Calculated properties

Compound	System	Method	Remark	Energy of the solute at its most stable segregation site minus that on a substitutional site in bulk Al₃Sc [eV]
Sc substituting for Al at the Σ5 (310)[001] symmetric tilt grain boundary in L12 Al3Sc	one antisite atom per 1.06 nm²	RPBE	not checked against measurements	-1.14